Calculated properties

| Crystal | Symmetry | Theory | Remark | Result |
|---|---|---|---|---|
| tetragonal Cs2RbGa9 | I-4m2, #119 | r2SCAN | - | Ga 4p PDOS per atom integrated over occupied states 2.2; VBM-referenced center of mass of the occupied Ga 4p partial DOS -2.99 eV |
| LaAu8Ga4 | I4/mmm | r2SCAN | - | DOS at the Fermi level (SOC included) 0.34 per eV per atom |
| orthorhombic MgAuAl2 | Cmcm, #63 | r2SCAN | - | elastic stiffness C44 45.2 GPa; elastic stiffness C55 68.9 GPa; elastic stiffness C66 29.8 GPa |
| orthorhombic Sr2CuZrS5 | Cmc2_1, #36 | r2SCAN | - | mean atomic volume 22.4 Å^3/atom |
| orthorhombic Co5Ni6Ir | Immm, #71 | r2SCAN | - | ωp 5.51 eV; rms band velocity at the Fermi level 4.54 ×10⁵ m/s; interconnect figure of merit ρλ 8.82 ×10⁻¹⁶ Ω m²; minimum plasma frequency 5.40 eV; maximum Drude plasma frequency 5.60 eV; figure of merit ρλ along the optimal transport axis 8.49 ×10⁻¹⁶ Ω m² |
| triclinic C15H12CrN2O2S2 | P-1, #2 | r2SCAN+rVV10 | - | me* 7.20 m_0 |
| tetragonal LaAlSn | I4_1md, #109 | r2SCAN | - | CIELAB lightness L* 72; CIE a* 2; CIELAB yellow-blue coordinate b* -4; C* (CIELAB color) 4 |
| monoclinic Cs3Nd2ErSe6 | C2/m, #12 | r2SCAN+rVV10 shifted to the HSE06 gap | 4f levels left out | direct optical absorption onset E_onset at 1 μm⁻¹ 3.17 eV; calculated absorption threshold measured from the band-gap energy 0.60 eV; direct optical absorption onset E_onset at 10 μm⁻¹ 3.28 eV; linear absorption coefficient (direct transitions, 589 nm) 0.00 per μm; limiting efficiency of a 0.5-micrometre-thick solar cell based on the direct absorption spectrum 2.5 % |
| Ti2Rh3Zn | P4/mmm | r2SCAN | - | abs. cross section per particle volume (small sphere in water, 400–700 nm) 8.3 μm²/μm³; abs. cross section per particle volume (small sphere in water, 700–1350 nm) 5.3 μm²/μm³ |
| cubic ScTiAl4 | F-43m, #216 | r2SCAN with spin–orbit coupling | - | μ₀M_spin 0.11 T |
| DyPdAs | Pnma | r2SCAN | - | Vzz(As) 11.5 ×10²¹ V/m²; ηQ(As) 0.34; size of the As NMR quadrupolar coupling CQ 86.5 MHz; As NQR frequency ν_NQR (highest line) 44.1 MHz |
| rhombohedral YInTeS | R3m, #160 | r2SCAN+rVV10 | - | calculated energy band gap 1.01 eV |